We ran r²SCAN ΔSCF on r²SCAN+rVV10 geometries on an N atom (bonded to 2 C and Hf, and to Ti of the surface; one of 2 alike) of intact adsorbed Hf(NMe2)4 on clean C54-TiSi2(001) (θ = 0.64 nm⁻²) (remark: its lab check passed, but had no case like this; the thin slab distorts; the surface is metastable, as it has a lower form) and found that its N 1s BE (vs. E_F, one-point calibration to experiment) is 398.34 eV.

We ran PBE0-D3(BJ)//ωB97X-D3(BJ) on the gas-phase ion-pair formation e⁻ + YHEt2 → YHEt⁺ (rearranged) + C2H5⁻ + e⁻ (remark: not checked against measurements) and found that its thermochemical onset at 0 K is 8.64 eV.

We ran r²SCAN+rVV10//rev-vdW-DF2 on Ru(cyclo-C(CH2CH2)CHCHCHCHCH)* → Ru* + cyclo-C(CH2CH2)CHCHCHCHCH* on Ru(10-15) (remark: the same calculation in rev-vdW-DF2 missed its lab check; the barrier may be too low, as DFT didn't follow the whole path) and found that its activation energy from the adsorbed reactant is 1.03 eV.

When nitrogen incorporated in place of oxygen in an amorphous oxide of In, Ga and Zn in the atomic ratio 10:1:1 (avg. over sites) is calculated with HSE06 hybrid DFT (remark: a learned potential made the glass; not checked against measurements, and a related check on crystals missed; the RPA puts such levels lower in energy), the (1+/1−) level's depth below the conduction band minimum is 0.40 eV.

When a free-standing (011) film of 8 cation layers cut from polar orthorhombic (Pca21) Hf0.5Zr0.5O2 (polar axis c, Hf and Zr in alternate planes, with 5 H2O taken up on each face per 37 Å² cell) is calculated with r²SCAN+rVV10 (remark: not checked against measurements), the average metal–oxygen bond distance for O bonded to 3 cations at the negatively poled surface is 2.07 angstrom, the average net Bader charge of O with 3 cation neighbors at the P− surface is -1.28 e, the mean M–(μ_1-OH) distance on the P− side is 2.07 angstrom, the mean Bader charge on OH bonded to 1 cation at the negative polar face is -0.67 e, the mean bond length ⟨d⟩ between OH and its 2 cation neighbours on the face with negative bound charge is 2.16 angstrom and the average Bader charge q_B of OH bridging 2 cations on the negatively polarised face is -0.70 e.

We ran DFT (PBEsol) on CaTiO3 (perovskite, 8 f.u. cell, 5 Zr in place of Ti) (stress-free P1 structure, one SQS configuration, axes of the pseudocubic cell with a ≤ b ≤ c) (remark: the same calculation in PBEsol on the r2SCAN+rVV10 structure missed its lab check) and found that its a-axis high-frequency permittivity ε_∞ is 5.12, its relative permittivity at optical frequencies for E ∥ b is 4.98 and its ε_∞ along c is 5.02.

When an ordered monolayer of the phosphonic acid C8H19O3P (R-PO(OH)2 → RPO3H* + ½ H2, R = octyl) on bare (100)-oriented TiN surface (grafting density 3.2 molecules/nm², 2 per simulation cell) is calculated with rev-vdW-DF2 (remark: this kind of calculation missed its lab check; such tilts were far too large), the average chain tilt angle with respect to the surface normal is 56.5 deg.

When the Σ17 (223)[1-10] symmetric tilt grain boundary in CsCl-type RhAl is calculated with r2SCAN meta-GGA (remark: not checked against measurements), the GBE is 1.619 J/m2 and the excess volume per unit area is 0.38 angstrom.

We ran unimolecular rate theory on r²SCAN-D4//PBE0-D3(BJ) on gaseous MoO2(acac)2 (10 Pa in 100 Pa of N2, acac: acetylacetonate) (remark: the same calculation in ωB97M-V missed its lab check on main-group rates) and found that its log10 of the total unimolecular decomposition rate constant in s⁻¹ at 100 °C, one-step channels is -10.8, its log10 of the total unimolecular decomposition rate constant in s⁻¹ at 200 °C, one-step channels is -5.9, its log10 of the total unimolecular decomposition rate constant in s⁻¹ at 300 °C, one-step channels is -2.7, its log10 of the total unimolecular decomposition rate constant in s⁻¹ at 400 °C, one-step channels is -0.4 and its temperature where the summed rate of all one-step unimolecular decomposition channels equals 0.01 s⁻¹ is 325 °C.

We ran r2SCAN meta-GGA on SnO2 (P42/mnm) with Sb on 4.17% of the Sn sites (1.1×10²¹ cm⁻³) (periodic array of neutral dopants, at the undoped r2SCAN lattice, no spin-orbit coupling) (remark: not checked against measurements) and found that its Fermi level position above the CBM (pristine host, same electron density, compensating jellium) is 1.297 eV.

We ran r²SCAN-D4//ωB97X-D3(BJ) on O⁻ formation from gaseous RuO2Br by electron-induced ion-pair dissociation, leaving RuOBr⁺ (remark: not checked against measurements; a ground state's spin is unsure) and found that its thermochemical onset at 0 K is 13.09 eV.

When gaseous BHI (name: hydridoiodoboron) is calculated with CCSD(T)//ωB97X-D3(BJ) (remark: not checked against measurements), the IP_vert is 8.14 eV, the vertical electron affinity EA_v is 0.51 eV, the adiabatic electron affinity (AEA) is 1.21 eV and the negative-ion vertical detachment energy is 1.89 eV.